Calculations on WNi4Pt3 (space group C2/m) with r2SCAN yield a states at the Fermi level per eV per atom of its element (W 5d) of 0.75, a states at the Fermi level per eV per atom of its element (Ni 3d) of 0.75 and a states at the Fermi level per eV per atom of its element (Pt 5d) of 0.51.
With r2SCAN, we obtain for ScCoCuIn intermetallic (space group F-43m, No. 216) a states at the Fermi level per eV per atom of its element (Sc 3d) of 0.69, a states at the Fermi level per eV per atom of its element (Co 3d) of 0.34, a states at the Fermi level per eV per atom of its element (Cu 3d) of 0.11, a states at the Fermi level per eV per atom of its element (In 5s) of 0.016 and a states at the Fermi level per eV per atom of its element (In 5p) of 0.33.
Calculations on Mg2ZrIn5 intermetallic (space group I4/mmm, No. 139) with r2SCAN yield a states at the Fermi level per eV per atom of its element (Zr 4d) of 1.03, a states at the Fermi level per eV per atom of its element (In 5s) of 0.10 and a states at the Fermi level per eV per atom of its element (In 5p) of 0.30.
Calculations on Ti4Pd5Ag intermetallic (space group P4/mmm, No. 123) with r2SCAN yield a states at the Fermi level per eV per atom of its element (Ti 3d) of 1.32, a states at the Fermi level per eV per atom of its element (Pd 4d) of 0.31 and a states at the Fermi level per eV per atom of its element (Ag 4d) of 0.063.
With r2SCAN, we obtain for La2IrS5 (lanthanum iridium sulfide) (space group Pbam, No. 55) a states at the Fermi level per eV per atom of its element (La 5d) of 0.050, a states at the Fermi level per eV per atom of its element (La 4f) of 0.027, a states at the Fermi level per eV per atom of its element (Ir 5d) of 1.18 and a states at the Fermi level per eV per atom of its element (S 3p) of 0.37.
With r2SCAN+rVV10, we obtain for Cs3In2Cl7 (cesium indium chloride) (space group I4/mmm, No. 139) a states at the Fermi level per eV per atom of its element (In 5s) of 0.52, a states at the Fermi level per eV per atom of its element (In 5p) of 0.069 and a states at the Fermi level per eV per atom of its element (Cl 3p) of 0.090.
With r2SCAN, we obtain for Zr2TiZn6 intermetallic (space group P6/mmm, No. 191) a states at the Fermi level per eV per atom of its element (Zr 4d) of 1.60, a states at the Fermi level per eV per atom of its element (Ti 3d) of 1.47 and a states at the Fermi level per eV per atom of its element (Zn 3d) of 0.022.
Calculations on Y3CuGe2 (yttrium copper germanide) (space group Pnma, No. 62) with r2SCAN yield a states at the Fermi level per eV per atom of its element (Y 4d) of 0.78, a states at the Fermi level per eV per atom of its element (Cu 3d) of 0.089, a states at the Fermi level per eV per atom of its element (Ge 4s) of 0.007 and a states at the Fermi level per eV per atom of its element (Ge 4p) of 0.18.
With r2SCAN, we obtain for LaYSc2Se4 (space group P2/m) a states at the Fermi level per eV per atom of its element (La 5d) of 0.74, a states at the Fermi level per eV per atom of its element (La 4f) of 0.24, a states at the Fermi level per eV per atom of its element (Y 4d) of 0.83, a states at the Fermi level per eV per atom of its element (Sc 3d) of 1.14 and a states at the Fermi level per eV per atom of its element (Se 4p) of 0.071.
Calculations on Nb6RhPt (space group Pm-3) with r2SCAN yield a states at the Fermi level per eV per atom of its element (Nb 4d) of 0.93, a states at the Fermi level per eV per atom of its element (Rh 4d) of 0.51 and a states at the Fermi level per eV per atom of its element (Pt 5d) of 0.51.
With r2SCAN, we obtain for BaSrNi4Sn2 intermetallic (space group P-6m2, No. 187) a states at the Fermi level per eV per atom of its element (Ba 5d) of 0.45, a states at the Fermi level per eV per atom of its element (Sr 4d) of 0.28, a states at the Fermi level per eV per atom of its element (Ni 3d) of 0.72, a states at the Fermi level per eV per atom of its element (Sn 5s) of 0.025 and a states at the Fermi level per eV per atom of its element (Sn 5p) of 0.53.
Calculations on Ca6Ag5In intermetallic (space group Cmmm, No. 65) with r2SCAN yield a states at the Fermi level per eV per atom of its element (Ca 3d) of 0.63, a states at the Fermi level per eV per atom of its element (Ag 4d) of 0.034, a states at the Fermi level per eV per atom of its element (In 5s) of 0.021 and a states at the Fermi level per eV per atom of its element (In 5p) of 1.07.